crystal; space group; case; functional; remark; mean lateral strain ε_lat [%]
MgCdZn4Se6; #156; -0.75% axial strain in the [1-100] direction; hybrid DFT (HSE06); -; 0.234
InBi; #129; +2% axial strain in the [110] direction; DFT (r2SCAN); -; -0.921
MgGa2SSe3; #1; +2% axial strain in the [001] direction; hybrid DFT (HSE06); -; -0.607
gamma-CuTi-type TiAg; -; -1.6% axial strain in the [110] direction; DFT (r2SCAN); -; 0.646
CaNiSn; #129; -1% axial strain in the [001] direction; DFT (r2SCAN); -; 0.235
VSe; #194; +2.4% axial strain in the [1-100] direction; DFT (r2SCAN); not the ground state; -0.674
NbS2; #194; -1% axial strain in the [11-20] direction; r²SCAN+D3(BJ); -; 0.199